formula & symmetry & method & result \\
\hline
KCeB₁₂ & Fm3̄m & DFT (r2SCAN) & total density of states (TDOS) at EF 0.10 per eV per atom; bare electronic specific heat coefficient γ 3.2 mJ/(mol K²) \\
ZnIn₂Te₃Se & P1 & r2SCAN+rVV10 and r2SCAN & m_pol (holes) 0.43 mₑ \\